With transition-state theory on rev-vdW-DF2//r2SCAN+rVV10, we obtain for the reaction O-[C8H11O2Si]* + HfCl4 → O-HfCl3* + [C8H11O2Si]Cl at a full inhibitor layer of trimethoxy(phenyl)silane (bound by SiPh(OMe)3 + H* → SiC8H11O2* + CH4O; 2.1 per nm²) on amorphous SiO2 with 4.1 OH/nm² (supercell area 1.45 nm², p_gas = 10 Pa) (remark: not checked against measurements; one patch of a glass that a learned potential made; the slab has a lower form; with estimated vibrations) a log10 of the net rate per site in s⁻¹ at 150 °C, for this reaction in the absence of competing ones of -18.3, a log10 of the net rate per site in s⁻¹ at 250 °C, for this reaction in the absence of competing ones of -15.1 and a log10 of the net rate per site in s⁻¹ at 350 °C, for this reaction in the absence of competing ones of -13.0.
Calculations on the reaction Ru(EtCp)2 → C14H17Ru* + H* (by C-H scission; Ru(EtCp)2 = bis(ethylcyclopentadienyl)ruthenium) at a full inhibitor layer of pivalic acid (bound by tBuCOOH → C5H9O2* + ½ H2; 3.8 per nm²), less one molecule per cell, on clean Ru(0001) surface (supercell area 1.57 nm², p_gas = 10 Pa) with transition-state theory on r2SCAN+rVV10 (remark: not checked against measurements; a higher saddle may lie on the way; an unconfirmed saddle; assumes that the H is carried off; the inhibitors move aside, over an unknown barrier; with estimated vibrations) yield a log10 of the net rate per site in s⁻¹ at 150 °C, for this reaction in the absence of competing ones of -0.7, a log10 of the net rate per site in s⁻¹ at 250 °C, for this reaction in the absence of competing ones of -0.9 and a log10 of the net rate per site in s⁻¹ at 350 °C, for this reaction in the absence of competing ones of -1.0.
With transition-state theory on optB88-vdW//r2SCAN+rVV10, we obtain for the reaction O-H* + Mo(MeCp)(CO)2(NO) → O-Mo(CO)2(NO)* + MeCpH (Mo(MeCp)(CO)2(NO) = dicarbonyl(methylcyclopentadienyl)(nitrosyl)molybdenum) at a full inhibitor layer of (dimethylamino)trimethylsilane (bound by SiMe3(NMe2) + H* → SiC3H9* + C2H7N; 2.7 per nm²), less one molecule per cell, on amorphous Al2O3 with 7.2 OH/nm² (supercell area 1.11 nm², p_gas = 10 Pa) (remark: not checked against measurements; an unconfirmed saddle; one patch of a glass that a learned potential made; the slab has a lower form; with estimated vibrations) a log10 of the net rate per site in s⁻¹ at 150 °C, for this reaction in the absence of competing ones of -8.2, a log10 of the net rate per site in s⁻¹ at 250 °C, for this reaction in the absence of competing ones of -7.0 and a log10 of the net rate per site in s⁻¹ at 350 °C, for this reaction in the absence of competing ones of -6.2.
Calculations on the reaction [C4H7O2]* + Mo(CO)6 → [C4H7O2]Mo(CO)5* + CO at a full inhibitor layer of butanoic acid (bound by nPrCOOH + NH2* → C4H7O2* + NH3; 4.3 per nm²), less one molecule per cell, on a-Si3N4 with 4.3 NH2/nm² and 4.3 NH/nm² (supercell area 1.16 nm², p_gas = 10 Pa) with transition-state theory on HSE06-D3(BJ)//r2SCAN+rVV10 (remark: not checked against measurements; its edge-sharing tetrahedra may be unusually reactive; one patch of a glass that a learned potential made; the slab has a lower form; with estimated vibrations) yield a log10 of the net rate per site in s⁻¹ at 150 °C, for this reaction in the absence of competing ones of -10.4, a log10 of the net rate per site in s⁻¹ at 250 °C, for this reaction in the absence of competing ones of -8.4 and a log10 of the net rate per site in s⁻¹ at 350 °C, for this reaction in the absence of competing ones of -7.1.